Computed values

With optB88-vdW//rev-vdW-DF2, we obtain for the reaction CHCHCHCHCH* → CHCHCHCHC* + H* on Ru(10-11) (remark: not checked against measurements) a ΔE_r (each adsorbed species calculated separately) of -0.64 eV.